Task: estimate the G0W0@ωB97X-D3(BJ)//ωB97X-D3(BJ) result for gaseous TeF (name: tellurium monofluoride) (remark: not checked against measurements).
Answer: binding energy of occupied level 7, counted from the highest, with levels of like energy grouped 15.3 eV, binding energy of occupied level 8, counted from the highest, with levels of like energy grouped 19.8 eV, binding energy of occupied level 9, counted from the highest, with levels of like energy grouped 20.7 eV and binding energy of occupied level 10, counted from the highest, with levels of like energy grouped 36.1 eV

Task: estimate the G0W0@ωB97X-D3(BJ)//ωB97X-D3(BJ) result for gaseous Ti(NMe2)3(OSiH3) (name: tris(dimethylamido)(siloxo)titanium) (remark: not checked against measurements).
Answer: binding energy of occupied level 7, counted from the highest, with levels of like energy grouped 13.1 eV, binding energy of occupied level 8, counted from the highest, with levels of like energy grouped 13.8 eV, binding energy of occupied level 9, counted from the highest, with levels of like energy grouped 13.8 eV, binding energy of occupied level 10, counted from the highest, with levels of like energy grouped 14.9 eV, binding energy of occupied level 11, counted from the highest, with levels of like energy grouped 15.4 eV and binding energy of occupied level 12, counted from the highest, with levels of like energy grouped 15.8 eV

Q: What does G0W0@ωB97X-D3(BJ)//ωB97X-D3(BJ) give for gaseous CrO3 (name: chromium trioxide) (remark: not checked against measurements)?
A: The binding energy of occupied level 7, counted from the highest, with levels of like energy grouped is 29.8 eV.

Task: estimate the G0W0@ωB97X-D3(BJ)//ωB97X-D3(BJ) result for gaseous ReF6 (name: rhenium hexafluoride) (remark: not checked against measurements).
Answer: binding energy of occupied level 7, counted from the highest, with levels of like energy grouped 18.7 eV, binding energy of occupied level 8, counted from the highest, with levels of like energy grouped 18.7 eV, binding energy of occupied level 9, counted from the highest, with levels of like energy grouped 19.1 eV, binding energy of occupied level 10, counted from the highest, with levels of like energy grouped 19.8 eV, binding energy of occupied level 11, counted from the highest, with levels of like energy grouped 20.1 eV and binding energy of occupied level 12, counted from the highest, with levels of like energy grouped 37.4 eV

Task: estimate the G0W0@ωB97X-D3(BJ)//ωB97X-D3(BJ) result for gaseous RhCl(PF3) (name: chloro(trifluorophosphine)rhodium) (remark: not checked against measurements; a ground state's spin is unsure).
Answer: binding energy of occupied level 7, counted from the highest, with levels of like energy grouped 11.7 eV, binding energy of occupied level 8, counted from the highest, with levels of like energy grouped 11.8 eV, binding energy of occupied level 9, counted from the highest, with levels of like energy grouped 12.3 eV, binding energy of occupied level 10, counted from the highest, with levels of like energy grouped 12.5 eV, binding energy of occupied level 11, counted from the highest, with levels of like energy grouped 14.6 eV and binding energy of occupied level 12, counted from the highest, with levels of like energy grouped 15.1 eV

Task: estimate the G0W0@ωB97X-D3(BJ)//ωB97X-D3(BJ) result for gaseous RuCp(dmpd) (name: (cyclopentadienyl)(2,4-dimethylpentadienyl)ruthenium) (remark: not checked against measurements).
Answer: binding energy of occupied level 7, counted from the highest, with levels of like energy grouped 10.0 eV, binding energy of occupied level 8, counted from the highest, with levels of like energy grouped 10.9 eV, binding energy of occupied level 9, counted from the highest, with levels of like energy grouped 11.9 eV, binding energy of occupied level 10, counted from the highest, with levels of like energy grouped 12.6 eV, binding energy of occupied level 11, counted from the highest, with levels of like energy grouped 13.0 eV and binding energy of occupied level 12, counted from the highest, with levels of like energy grouped 13.1 eV

Task: estimate the G0W0@ωB97X-D3(BJ)//ωB97X-D3(BJ) result for gaseous AlH(NHtBu) (name: (tert-butylamido)hydridoaluminium) (remark: not checked against measurements).
Answer: binding energy of occupied level 7, counted from the highest, with levels of like energy grouped 13.2 eV, binding energy of occupied level 8, counted from the highest, with levels of like energy grouped 13.4 eV, binding energy of occupied level 9, counted from the highest, with levels of like energy grouped 13.5 eV, binding energy of occupied level 10, counted from the highest, with levels of like energy grouped 14.0 eV, binding energy of occupied level 11, counted from the highest, with levels of like energy grouped 14.5 eV and binding energy of occupied level 12, counted from the highest, with levels of like energy grouped 15.4 eV

Q: What does G0W0@ωB97X-D3(BJ)//ωB97X-D3(BJ) give for gaseous TiCp(NH2) (name: amido(cyclopentadienyl)titanium) (remark: not checked against measurements)?
A: The binding energy of occupied level 7, counted from the highest, with levels of like energy grouped is 13.2 eV, the binding energy of occupied level 8, counted from the highest, with levels of like energy grouped is 13.4 eV, the binding energy of occupied level 9, counted from the highest, with levels of like energy grouped is 13.8 eV, the binding energy of occupied level 10, counted from the highest, with levels of like energy grouped is 15.2 eV, the binding energy of occupied level 11, counted from the highest, with levels of like energy grouped is 17.6 eV and the binding energy of occupied level 12, counted from the highest, with levels of like energy grouped is 18.0 eV.

Q: What does G0W0@ωB97X-D3(BJ)//ωB97X-D3(BJ) give for gaseous TiCl3(NEt2) (name: trichloro(diethylamido)titanium) (remark: not checked against measurements)?
A: The binding energy of occupied level 7, counted from the highest, with levels of like energy grouped is 12.4 eV, the binding energy of occupied level 8, counted from the highest, with levels of like energy grouped is 12.6 eV, the binding energy of occupied level 9, counted from the highest, with levels of like energy grouped is 13.1 eV, the binding energy of occupied level 10, counted from the highest, with levels of like energy grouped is 13.2 eV, the binding energy of occupied level 11, counted from the highest, with levels of like energy grouped is 13.5 eV and the binding energy of occupied level 12, counted from the highest, with levels of like energy grouped is 13.8 eV.

Q: What does G0W0@ωB97X-D3(BJ)//ωB97X-D3(BJ) give for gaseous PdO(OH) (name: hydroxooxopalladium) (remark: not checked against measurements)?
A: The binding energy of occupied level 7, counted from the highest, with levels of like energy grouped is 12.9 eV, the binding energy of occupied level 8, counted from the highest, with levels of like energy grouped is 13.0 eV, the binding energy of occupied level 9, counted from the highest, with levels of like energy grouped is 13.8 eV, the binding energy of occupied level 10, counted from the highest, with levels of like energy grouped is 14.8 eV, the binding energy of occupied level 11, counted from the highest, with levels of like energy grouped is 15.3 eV and the binding energy of occupied level 12, counted from the highest, with levels of like energy grouped is 15.6 eV.

Task: estimate the G0W0@ωB97X-D3(BJ)//ωB97X-D3(BJ) result for gaseous GaH(OtBu) (name: (tert-butoxo)hydridogallium) (remark: not checked against measurements).
Answer: binding energy of occupied level 7, counted from the highest, with levels of like energy grouped 12.5 eV, binding energy of occupied level 8, counted from the highest, with levels of like energy grouped 12.6 eV, binding energy of occupied level 9, counted from the highest, with levels of like energy grouped 13.2 eV, binding energy of occupied level 10, counted from the highest, with levels of like energy grouped 13.8 eV, binding energy of occupied level 11, counted from the highest, with levels of like energy grouped 14.1 eV and binding energy of occupied level 12, counted from the highest, with levels of like energy grouped 14.4 eV

Q: What does G0W0@ωB97X-D3(BJ)//ωB97X-D3(BJ) give for gaseous MoO2Me (name: methyldioxomolybdenum) (remark: not checked against measurements)?
A: The binding energy of occupied level 7, counted from the highest, with levels of like energy grouped is 13.4 eV, the binding energy of occupied level 8, counted from the highest, with levels of like energy grouped is 13.9 eV, the binding energy of occupied level 9, counted from the highest, with levels of like energy grouped is 14.4 eV, the binding energy of occupied level 10, counted from the highest, with levels of like energy grouped is 14.8 eV, the binding energy of occupied level 11, counted from the highest, with levels of like energy grouped is 15.0 eV and the binding energy of occupied level 12, counted from the highest, with levels of like energy grouped is 22.6 eV.